First-principles data

Q: What does PET-OMat-S (machine-learned potential) give for Sr$_{2}$LaCu (P4mm)?
A: The energy of formation is 0.02 eV/atom.

Q: What does PBEsol give for TiSnTaS$_{6}$ (P3m1) (remark: doubtful: it includes the strain energy of another functional's geometry)?
A: The energy of formation is -0.93 eV/atom.

Q: What does PET-OMAD-S (machine-learned potential) give for Au$_{2}$Al (P$\bar{6}$2m) (remark: doubtful: it relaxed to a cell whose proportions differ from the given one's by over 8%)?
A: The energy of formation is -0.32 eV/atom.
Experiment gives Au2Al (phase not stated) a formation enthalpy of -25 kcal/mol (298 K).

Task: estimate the PET-MAD-S 1.6 (machine-learned potential) result for HfTiRuZn (I4/mmm).
Answer: energy of formation -0.46 eV/atom

Q: What does r2SCAN give for Zr$_{2}$N$_{2}$Se (P$\bar{3}$m1)?
A: The energy of formation is -1.89 eV/atom.

Q: What does SCAN give for Ta$_{2}$AgAl (I4/mmm)?
A: The energy of formation is -0.03 eV/atom.

Task: estimate the WC result for BeZnS$_{2}$ (P$\bar{4}$m2).
Answer: energy of formation -0.95 eV/atom

Q: What does r2SCAN+D3(BJ)-ATM give for Ba$_{3}$Ti$_{2}$SnO$_{9}$ (P$\bar{3}$m1) (remark: doubtful: it includes the strain energy of another functional's geometry)?
A: The energy of formation is -3.15 eV/atom.

Task: estimate the r2SCAN result for Ga$_{5}$P$_{4}$Sb (I$\bar{4}$m2).
Answer: energy of formation -0.42 eV/atom

Q: What does PBEsol give for Ga$_{4}$Se$_{2}$Te$_{3}$S (P1)?
A: The energy of formation is -0.41 eV/atom.

Q: What does r2SCAN give for NbTa2VC2 (Pm)?
A: The energy of formation is -0.63 eV/atom.

Q: What does BEEF-vdW give for LiAgGa2Se4 (I-42m)?
A: The energy of formation is -0.67 eV/atom.

Task: estimate the r2SCAN+rVV10 result for VIr (I4$_{1}$/amd).
Answer: energy of formation -0.50 eV/atom

Q: What does RPA@r2SCAN give for Ir2PtNi (I-4m2)?
A: The energy of formation is 0.00 eV/atom.

Q: What does MACE-MPA-0+D3(BJ) (machine-learned potential) give for Li$_{3}$TaSSe$_{3}$ (R3m)?
A: The energy of formation is -1.03 eV/atom.

Task: estimate the r2SCAN+D3(BJ) result for AgCuSi (F$\bar{4}$3m).
Answer: energy of formation 0.25 eV/atom